DFT results

zinc-blende AlAs in F-43m, Sb on As's site
functional: r²SCAN
Bader charge of the Sb atom (defect charge 0): -1.95 e

tetragonal barium titanate, point defect Sb_{Ba}
functional: r²SCAN
remark: the perfect host is probably unstable at 0 K
Bader charge of the Sb atom (defect charge +3): 2.82 e
Bader charge of the Sb atom (defect charge +1): 1.97 e

monoclinic arsenic telluride, point defect Sb_{Te}, 4i Wyckoff site, 3 As neighbours, mean distance 2.82 Å
functional: r2SCAN+rVV10
Bader charge of the Sb atom (defect charge +1): 0.35 e
Bader charge of the Sb atom (defect charge -1): 0.21 e

Al7BN8 in Cm, Sb on B's site, an ordered alloy
functional: r²SCAN
remark: this charge state isn't settled
Bader charge of the Sb atom (defect charge -4): -0.75 e

2H-WSe2 in P63/mmc, Sb on W's site
functional: r2SCAN+rVV10
Bader charge of the Sb atom (defect charge 0): 1.09 e
Bader charge of the Sb atom (defect charge -1): 1.09 e
Bader charge of the Sb atom (defect charge -2): 1.05 e

indium gallium zinc oxide in R3m, point defect Sb_{Ga}
functional: r²SCAN
remark: this charge state isn't settled
Bader charge of the Sb atom (defect charge +2): 2.99 e
Bader charge of the Sb atom (defect charge 0): 2.16 e

zinc-blende GaAs in F-43m, Sb on As's site
functional: r²SCAN
Bader charge of the Sb atom (defect charge 0): -0.42 e

Ta3N5 in Cmcm, Sb on Ta's site, on the 8f site with 6 N neighbours at a mean 2.09 Å
functional: r²SCAN
Bader charge of the Sb atom (defect charge 0): 2.67 e

CaF2 in Fm-3m, Sb on Ca's site
functional: r²SCAN
remark: this charge state isn't settled
Bader charge of the Sb atom (defect charge +3): 3.44 e
Bader charge of the Sb atom (defect charge +1): 2.30 e
Bader charge of the Sb atom (defect charge -1): 0.88 e
Bader charge of the Sb atom (defect charge -2): 0.16 e
Bader charge of the Sb atom (defect charge -3): -0.55 e
Bader charge of the Sb atom (defect charge -4): -1.31 e

α-Si3N4 in P31c, Sb on Si's site, on the 6c site with 4 N neighbours at a mean 1.74 Å
functional: r²SCAN
remark: this charge state isn't settled
Bader charge of the Sb atom (defect charge -5): 0.35 e

hafnon (hafnium silicate), point defect Sb_{Si}
functional: r²SCAN
remark: this charge state isn't settled
Bader charge of the Sb atom (defect charge -3): 1.05 e

3R-molybdenum disulfide, point defect Sb_{S}, substitutional site 3a, coordination number 3 with Mo ligands, mean bond length at the site 2.40 Å
functional: r2SCAN+rVV10
Bader charge of the Sb atom (defect charge -1): 0.17 e